Simulation summary

Crystal, Symmetry, Case, Theory, Remark, Result
bare W(110), -, "Cl atom (in Cl4Mo; bonded to Mo, and to W of the surface; one of 2 alike) of the adsorbed product of the step MoCl5 → MoCl4* + Cl*, coverage 0.88 per nm²", RPBE ΔSCF on r2SCAN+rVV10 geometries, "its lab check passed, but had no case like this; the product may have lower forms", "E_B(Cl 2p3/2) (E_F = 0, calibrated to one experimental line) 198.95 eV"
gaseous AlH(NMe2), -, name: (dimethylamido)hydridoaluminium, CCSD(T)//ωB97X-D3(BJ), not checked against measurements, ionisation energy (vertical) 7.52 eV; adiabatic ionization energy (AIE) 6.66 eV; EA_v 0.72 eV; adiabatic electron affinity (EA_a) 1.10 eV; vertical detachment energy of the anion 1.36 eV
polar dissociation of an isolated NbOCl3 molecule to NbOCl2⁺ and Cl⁻ by electron impact, -, -, PBE0-D3(BJ)//ωB97X-D3(BJ), not checked against measurements, thermodynamic threshold energy at 0 K 9.58 eV
gas-phase dissociation dmp → (CH3)2NCH2CH2CH + H, -, parent molecule: 3-dimethylaminopropyl radical, B2GP-PLYP-D3(BJ)//ωB97X-D3(BJ), not checked against measurements; a ground state's spin is unsure, BDE at 0 K 4.56 eV
ZnSe, F-43m, "Cu on Zn's site at the intrinsic stacking fault on (111), in the q = -1 charge state", HSE06 on r2SCAN geometries, not checked against measurements, "dopant segregation energy at the site closest to the fault plane, taken from the side of the polar fault with the lower dopant energy, negative values meaning segregation is favored 0.024 eV; minimum segregation energy over sites near the planar fault, for the side of the polar fault on which the defect has the lower energy, negative if bound to the fault 0.005 eV"
the reaction CH3C* + O* → CH2C* + OH* on Pt(111), -, -, rev-vdW-DF2, not checked against measurements, ΔE_r (each adsorbed species calculated separately) 0.38 eV
a shorted capacitor of polar (Pca21) Hf0.5Zr0.5O2 (001) between W(110) electrodes, -, "8 cation planes thick, ordered alloy, bcc W strained to fit the film, abrupt single-domain model, polarization counted from cubic fluorite, with 1/2 O added and 1/2 H added for each outermost cation at its top interface, at the bottom electrode", r2SCAN+rVV10, this method missed its lab check; includes any change in the interface's bonding, "n-type SBH difference between polarization states (away from minus toward the electrode) -0.34 eV; change in electron barrier height on polarisation reversal (away from the electrode minus towards it, rescaled to a thick film) -0.32 eV; effective screening length of the metal–ferroelectric interface -0.026 angstrom"
a-InGaZnO (In:Ga:Zn = 3:1:1), -, "O atom (bonded to 1 In, 1 Ga and 2 Zn; 3.28 Å from the defect) at an O vacancy (charge 0; the missing O was bonded to 3 In; nearest metals In at 1.7 Å, In at 2.0 Å, In at 2.6 Å, Zn at 3.3 Å and In at 3.6 Å)", r²SCAN, not checked against measurements; a learned potential made the glass; with the core hole its sign may differ, "initial-state ΔBE(O 1s) vs. the O mean in the defect-free film -0.44 eV; O 1s binding energy shift without final-state effects, relative to the same atom in the absence of the defect -0.22 eV"
gas-phase ion-pair formation e⁻ + PGMEA → CH3OCH2CHCH3⁺ (rearranged) + OAc⁻ + e⁻, -, parent molecule: 1-methoxy-2-propyl acetate, PBE0-D3(BJ)//ωB97X-D3(BJ), not checked against measurements, thermodynamic threshold energy at 0 K 6.57 eV
regular Si-O bond near the interface of HfO2/SiO2 on Si(001), -, "1.7 Å into the amorphous SiO2 from interface 1, the upper (001) face of Si against SiO2, total charge 0, reaction: among the atoms of Si-O + H2O, a step that breaks Hf-O and O-H and forms O-H and Si-O", HISS, one path at one site in one model; an end point may not be fully relaxed; not checked against measurements, E_IS relative to neutral site + H2O(g) -1.59 eV; E_FS relative to neutral site + H2O(g) 0.94 eV
"MeSO3H adsorbed on Si(100)-(2×1), with one OH and one H on each dimer, and every OH on the same side of the row", -, "adsorbed without dissociation, 0.85/nm²", ωB97M-V//r2SCAN+rVV10, "not checked against measurements; at best metastable, as a reacted form is lower in r2SCAN+rVV10", adsorption energy (negative if bound) -0.95 eV
CH3OH* on PhEt-covered Mo(110) (1.7 PhEt nm⁻²), -, "1.75 nm² cell, PhEt: ethylbenzene", rev-vdW-DF2, this method missed its lab check on clean surfaces; the search may have missed a lower arrangement of the layer; the clean surface's cell may differ in width, adsorption energy difference from the bare surface (positive if weaker) 0.22 eV
"a free-standing (11-20) film of 6 cation layers cut from α (corundum, R-3c) Al2O3", -, "indexed on a 4.8 × 4.8 × 13.0 Å cell, with 2 HCl taken up on each face per 36 Å² cell", r2SCAN+rVV10, not checked against measurements; sensitive to the arrangement of H, "magnitude of the vacuum potential step across the slab 0.01 eV; change in ionization potential relative to the bare film (from the bulk VBM, averaged over both surfaces) 0.05 eV"
"substrate-free ZrO2 film with a thickness of 5 cation layers, cut parallel to the (111) plane of the polar Pca21 crystal", -, "P ∥ c, 2 H2O(ads) per face and 1 H⁺ transferred (+ face → − face) per 46 Å² cell", r2SCAN+rVV10, not checked against measurements, "layer-averaged cation Bader charge (cation layer 1, numbered from the positive face of the polarisation) 2.67 e; layer-averaged cation Bader charge (cation layer 2, numbered from the positive face of the polarisation) 2.68 e; layer-averaged cation Bader charge (cation layer 3, numbered from the positive face of the polarisation) 2.68 e; layer-averaged cation Bader charge (cation layer 4, numbered from the positive face of the polarisation) 2.68 e; layer-averaged cation Bader charge (cation layer 5, numbered from the positive face of the polarisation) 2.67 e"
"cyclo[CH2CH2CH2CHCH](ads) on RhSi(011) (Si-terminated, MnP prototype, b < a < c)", -, -, r2SCAN+rVV10//rev-vdW-DF2, the same calculation in rev-vdW-DF2 missed its lab check, adsorption energy E_ads (negative = bound) -1.22 eV; reaction energy of formation from gaseous CH4 and gaseous H2 4.20 eV
polar orthorhombic (space group No. 29) HfO2 co-substituted with La (12.5% of cation sites) and Ti (6.25% of cation sites) plus compensating O-site vacancies (3.12% of O sites), -, "fully relaxed Hf26La4Ti2O62 supercell, one special quasi-random structure", HSE06, not checked against measurements; the polar phase is strongly distorted, direction-averaged optical permittivity 4.40
the gas-phase silylation SiH2Cl2 + Si2H6 → SiH3SiHCl2 + SiH4, -, -, PBE0-D3(BJ)//ωB97X-D3(BJ), not checked against measurements, H(products) − H(reactants) at 298 K 0.3 kJ/mol
SiO2 on strained Si0.75Ge0.25(001) lattice-matched in plane to Si, -, Si atom (bonded to 2 O at 1.63 to 1.83 Å and 2 Si at 2.36 to 2.37 Å; 2.4 Å from the defect's centre; 0.7 Å into the Si0.75Ge0.25 from the interface) at interstitial H (charge +1; 1.0 Å into the amorphous SiO2 from the interface) in a stack, HSE06 ΔSCF, atoms' shifts narrowly missed their lab check; one small model of the interface; the alloy is an ordered stand-in; the frozen core made Si's shifts 12% too large in test molecules, XPS binding-energy shift of Si 2p from the same atom's defect-free value 0.94 eV
"B–Mg pair (neutral atoms, isolated)", -, in the lowest electronic state located, scalar-relativistic r2SCAN, -, highest occupied one-electron energy level at an internuclear separation of 0.07 Å -7.75 eV; highest occupied one-electron energy level at an internuclear separation of 0.1 Å -7.42 eV; highest occupied one-electron energy level at an internuclear separation of 0.125 Å -7.29 eV; highest occupied one-electron energy level at an internuclear separation of 0.15 Å -7.22 eV; highest occupied one-electron energy level at an internuclear separation of 0.2 Å -7.12 eV; highest occupied one-electron energy level at an internuclear separation of 0.25 Å -5.87 eV
"O-Ru(PhEt)(Et-chd·H)* on a-SiO2 (4.1 OH per nm²), formed by reaction of Ru(PhEt)(Et-chd) with O-H*", -, "reaction Ru(PhEt)(Et-chd·H)* + H2 → RuH(PhEt)* + Et-chd·H2, 1.45 nm² supercell", rev-vdW-DF2//r2SCAN+rVV10, not checked against measurements; one patch of a glass that a learned potential made; the precursor's own reaction is doubtful; the slab has a lower form, "reaction energy before product desorption, relative to the separated reactants -0.25 eV; overall reaction energy, separated reactants to separated products 0.44 eV; product desorption energy 0.69 eV"
Sn at the coincidence interface of Cu(111) with cubic (3C) SiC(111) terminated by Si, -, "one impurity atom per 0.72 nm², near-coincidence match of 13:9 surface cells, in-plane rotation 13.9°, misfit accommodated by straining SiC -1.4% and -1.4%", RPBE, "not checked against measurements; an idealized interface, with no sites tried inside the SiC", "E_seg at the most favorable segregation site, relative to a substitutional site in bulk Cu (negative if bound) -0.32 eV"
a free-standing (011) film of 8 cation layers cut from polar orthorhombic (Pca21) HfO2, -, "polar axis c, with 2 H2O taken up on each face per 37 Å² cell", r2SCAN+rVV10, not checked against measurements, average bond length d_avg of O coordinated to 3 metal atoms at the surface with positive polarization charge 2.11 angstrom; mean Bader charge q_B of μ_3-O at the surface on the positive side of the polarization -1.31 e; mean bond distance to the cation for 1-coordinate OH on the positively polarised face 2.07 angstrom; average QTAIM charge of OH with 1 cation neighbor at the surface with positive polarization charge -0.70 e; mean bond length ⟨d⟩ between OH and its 2 cation neighbours on the face with positive bound charge 2.19 angstrom; mean atoms-in-molecules (AIM) charge of OH shared by 2 cations on the positively poled face -0.71 e
a-InGaZnO4 at a low density of 5.53 g/cm³, -, "Ga atom (neighbours O at 1.83, 1.87 and 1.88 Å; H at 1.66 Å; nearest metal Ga at 2.95 Å; 1.66 Å from the defect) at an O vacancy holding one H (charge 0; as H on metal; the missing O was bonded to 1 In, 1 Ga and 2 Zn; nearest metals Ga at 1.9 Å, Zn at 2.0 Å, In at 2.2 Å, Zn at 2.7 Å and Ga at 3.5 Å)", HSE06 on r2SCAN geometries, a learned potential made the glass; it may ionize in a larger cell; this form is never the stable one in HSE06, integrated s spin density within the atom's PAW sphere 0.006 electrons; p-electron spin moment of the atom within its PAW sphere 0.008 electrons; d-orbital spin population in the atom's PAW sphere 0.002 electrons
Si–Ge bond cleavage by aqueous OH⁻ in Si(OSiH3)2(GeH3)-GeH3 (a cluster model of SiGe beneath its native oxide), -, "3 additional explicit H₂O, etchant at 1 mol L⁻¹, associative reaction path", ωB97M-V/SMD//B3LYP-D4, this method missed its lab check; the change with temperature is unreliable; ωB97M-V's barriers for Ge and SiGe are far above those from measured etch rates, "maximum Gibbs energy rise from the reactants or any minimum to a later transition state at 80 °C 47.7 kJ/mol; log₁₀(k_TST/s⁻¹) per bond (80 °C, [etchant] = 1 M) 5.8"